{"compound": "B2NAs", "space_group": "R3m", "method": "GFN1-xTB (tight binding)", "remark": "doubtful: so small a gap may close between the k-points", "calculated E_gap [eV]": 0.08}
{"compound": "AuSn2Sb2", "space_group": "C2/c", "method": "r2SCAN", "calculated E_gap [eV]": 0.00}